Computed values

Compound  Symmetry  Case  Functional  Remark  Result
rock-salt NbC  Fm-3m  (001) biaxial strain, ε = -1.6%  MEAM (force field)  -  min. optical phonon freq. at Γ (imag. as negative) 495.2 cm^-1
ordered Mg0.5Cd0.5Se  R3m  ε_biax = +1% in the (10-10) plane, all other strains zero  DFT (r2SCAN)  -  min. optical phonon freq. at Γ (imag. as negative) 47.11 cm^-1; direction-averaged optical dielectric constant 5.222; orientationally averaged refractive index in the long-wavelength limit 2.285
CdSiN2  P3m1  with the lattice vectors of ZnSiN2  r²SCAN0  -  theoretical Eg^dir 2.229 eV
In3Au  I4/mmm  -  MACE-MPA-0 (machine-learned potential)  -  cell volume per atom 24.2 Å^3/atom
Ga2InPAs2  P3m1  -  TPSS  -  theoretical Eg^dir 0.359 eV
Ni2Pt2Fe  Imm2  -  DFT-PBE  doubtful: it includes the strain energy of another functional's geometry  formation energy per atom -0.10 eV per atom
PTaC2  P3m1  -  optB88-vdW  -  DOS within ~0.2 eV of EF 0.257 states/eV per atom
ZnMg5O6  P31m  under +2.25% shear between [11-20] and [0001]  DFT-PBE  -  hole effective mass (harmonic mean over directions) 1.167 m₀; total energy per atom referenced to zero strain 1.005 meV per atom; τ_shear 1.171 GPa
HgCd6PbSe8  Pm  (001) biaxial strain, ε = +1%  DFT (LDA)  -  theoretical energy band gap 0.25 eV
Zr2PbBaO6  P4/mmm  -  HSE06@PBE  -  theoretical Eg^dir 5.081 eV
Ni2Si3  P-3m1  -  DFT-PBE  -  formation energy per atom -0.23 eV per atom
Pb3GeO4  Cm  -  HSE06@PBE  -  theoretical energy band gap 2.40 eV
MnZr3Hf4  Pmm2  under +2.25% shear between [001] and [010]  DFT-PBE  -  magnetization M 0.44 μB per atom
In3GaP2As2  Cm  +1% uniaxial strain along [010]  DFT (r2SCAN)  -  total energy per atom referenced to zero strain 0.717 meV per atom; longitudinal stress in uniaxial tension (+) or compression (−) 0.916 GPa
In2Te5  I4/m  -  DFT-PBE  -  electron effective mass m* 0.30 m₀
W2Se3Te  Imm2  -1.5% biaxial strain in the (010) plane, other dimensions held  PBE+D3(BJ)  -  mean NN distance 2.559 Å; smallest first-neighbour distance of selenium 2.524 Å; maximum first-shell Se–neighbour separation r_max 2.538 Å